At the r2SCAN level, H at the (11-24)[1-100] symmetric tilt grain boundary of hcp Ru (one solute atom per 0.65 nm²) (remark: this method missed its lab check) shows a min E_seg vs. interstitial solute in bulk Ru (E_seg < 0: segregation favored) of -0.40 eV.